PBEsol on HSE06 geometries predicts that P on C's site next to Sc on Si's site in 4H-SiC [P63mc] (4H polytype, charge +1, spin 1/2, on the quasi-cubic site of C and the quasi-cubic site of Si, about Cs symmetry, nucleus: Si with 4 C at 1.87 to 1.89 Å, 4.48 Å from the atom with the most spin, mean of 2 alike) (remark: the isotropic part lacks core polarization) has an isotropic ²⁹Si hyperfine parameter A_iso of -3.19 MHz and an anisotropic ²⁹Si hyperfine constant b (A∥ = a + 2b) of -2.04 MHz.